First-principles data

formula	space group	case	theory	separation of the indium–phosphorus neighbours most extended by the load when sheared to 0% strain [angstrom]	separation of the indium–phosphorus neighbours most extended by the load when sheared to 1.4% strain [angstrom]	separation of the indium–phosphorus neighbours most extended by the load when sheared to 3.5% strain [angstrom]	separation of the indium–phosphorus neighbours most extended by the load when sheared to 7% strain [angstrom]	separation of the indium–phosphorus neighbours most extended by the load when sheared to 10.5% strain [angstrom]	separation of the indium–phosphorus neighbours most extended by the load when sheared to 14% strain [angstrom]
InP	P63mc	wurtzite structure, in shear on (10-10) along [-12-10], other stresses relaxed	DFT-r2SCAN	2.555	2.559	2.565	2.575	2.585	2.598